DFT results

Within MACE-MPA-0 (machine-learned potential), Mo6MnFeAl4C4 (Cm, no. 8) (+0.8% uniaxial strain along [010]) is found to have a strain energy per atom of 0.547 meV per atom and a uniaxial stress (+ tensile, − compressive) of 1.733 GPa.
Mo4Rh8Co3Ni (Cm, no. 8) (+1% biaxial strain in the (010) plane) was studied in DFT-r2SCAN (remark: doubtful), where its strain energy per atom equals 4.070 meV per atom and its half-trace of the in-plane stress tensor (compression negative) equals 4.767 GPa.
Within DFT-r2SCAN, MgCdHg2Se4 (I-42m) (+3% biaxial strain in the (110) plane, other dimensions held) is found to have a strain energy per atom of 16.53 meV per atom and a half-trace of the in-plane stress tensor (compression negative) of 2.983 GPa.
gamma-TiAl (+0.5% uniaxial strain along [001]) was studied in EAM (force field), where its strain energy per atom equals 0.165 meV per atom and its uniaxial stress (+ tensile, − compressive) equals 0.645 GPa.
Ti3TaC2N2 (R-3m, no. 166) (+1.5% biaxial strain in the (10-10) plane) was studied in PET-OMAD-S (machine-learned potential), where its strain energy per atom equals 6.864 meV per atom and its half-trace of the in-plane stress tensor (compression negative) equals 7.337 GPa.
ordered Sn0.5Si0.125Ge0.375 (R3m, no. 160) (+0.75% uniaxial strain along [0001]) was studied in MACE-MPA-0 (machine-learned potential), where its strain energy per atom equals 0.321 meV per atom and its uniaxial stress (+ tensile, − compressive) equals 0.479 GPa.
Within EAM (force field), Co2Pt2Ni (Imm2, no. 44) (-2.25% biaxial strain in the (001) plane) is found to have a strain energy per atom of 10.60 meV per atom and a half-trace of the in-plane stress tensor (compression negative) of -6.028 GPa.
Cu2ZnGeTe4 (Ama2, no. 40) (+1.5% uniaxial strain along [010]) was studied in DFT-PBEsol, where its strain energy per atom equals 1.118 meV per atom and its uniaxial stress (+ tensile, − compressive) equals 0.901 GPa.
A15 Nb3Sn (Pm-3n, no. 223) (+3% biaxial strain in the (001) plane, other dimensions held) was studied in MACE-MPA-0 (machine-learned potential), where its strain energy per atom equals 32.73 meV per atom and its half-trace of the in-plane stress tensor (compression negative) equals 8.819 GPa.
Within DFT-r2SCAN, PbSnTeSe (Pmm2, no. 25) (-1.5% uniaxial strain along [100]) is found to have a strain energy per atom of 1.065 meV per atom and a uniaxial stress (+ tensile, − compressive) of -0.733 GPa.
B20 PtAl (+1% uniaxial strain along [110]) was studied in MACE-MPA-0 (machine-learned potential), where its strain energy per atom equals 0.810 meV per atom and its uniaxial stress (+ tensile, − compressive) equals 1.733 GPa.
Ga (R-3m, no. 166) (-0.75% biaxial strain in the (0001) plane) was studied in DFT-r2SCAN (remark: doubtful), where its strain energy per atom equals 1.252 meV per atom.
ordered PbMg0.5Cd0.5SnSe3 (C2, no. 5) (-0.5% biaxial strain in the (010) plane) was studied in DFT-PBEsol, where its strain energy per atom equals 0.489 meV per atom and its half-trace of the in-plane stress tensor (compression negative) equals -0.522 GPa.
Within rVV10, InSe (C2/m) (-2% uniaxial strain along [100]) (remark: doubtful: it relaxed to a cell whose proportions differ from the given one's by over 8%) is found to have a strain energy per atom of 2.106 meV per atom and a uniaxial stress (+ tensile, − compressive) of -1.173 GPa.
Hf11Ru (Immm) (-3.6% biaxial strain in the (010) plane) was studied in DFT-r2SCAN (remark: doubtful), where its strain energy per atom equals 18.50 meV per atom.
Within DFT-PBEsol, ordered Cd0.5Hg0.5S0.5Se0.5 (P3m1, no. 156) (-1.6% biaxial strain in the (0001) plane) is found to have a strain energy per atom of 3.914 meV per atom and a half-trace of the in-plane stress tensor (compression negative) of -1.393 GPa.
D019 Ni3In (-2.4% uniaxial strain along [0001]) was studied in DFT-HSE06 (remark: doubtful), where its strain energy per atom equals 4.121 meV per atom and its uniaxial stress (+ tensile, − compressive) equals -4.763 GPa.
Within PET-MAD-S 1.6 (machine-learned potential), Ba2LaNbO6 (C2/m, no. 12) (+3% uniaxial strain along [010], other dimensions held) is found to have a strain energy per atom of 8.217 meV per atom and a uniaxial stress (+ tensile, − compressive) of 5.279 GPa.
BaAg2GeS3Se (P21, no. 4) (-3% biaxial strain in the (100) plane) was studied in PET-OMat-S (machine-learned potential), where its strain energy per atom equals 7.896 meV per atom and its half-trace of the in-plane stress tensor (compression negative) equals -1.663 GPa.
Mn2Ga2Si (P-3m1, no. 164) (-3% biaxial strain in the (0001) plane) was studied in DFT-r2SCAN (remark: doubtful), where its strain energy per atom equals 24.31 meV per atom and its half-trace of the in-plane stress tensor (compression negative) equals -9.412 GPa.
BaCaCuZn4Ge3 (P-4m2, no. 115) (-1.5% biaxial strain in the (001) plane) was studied in PET-OMat-S (machine-learned potential), where its strain energy per atom equals 1.723 meV per atom and its half-trace of the in-plane stress tensor (compression negative) equals -0.970 GPa.
In6AlAs6P (R3m, no. 160) (-1% biaxial strain in the (0001) plane) was studied in PET-MAD-S 1.6 (machine-learned potential), where its strain energy per atom equals 2.096 meV per atom and its half-trace of the in-plane stress tensor (compression negative) equals -1.248 GPa.
Nb3HfO8 (Pmmm, no. 47) (-1% uniaxial strain along [100]) was studied in PET-OMAD-S (machine-learned potential), where its strain energy per atom equals 0.831 meV per atom and its uniaxial stress (+ tensile, − compressive) equals -2.257 GPa.
FeIr3Ga2 (P4/mmm, no. 123) (+2% biaxial strain in the (110) plane, other dimensions held) was studied in DFT-PBEsol (remark: doubtful), where its strain energy per atom equals 17.74 meV per atom.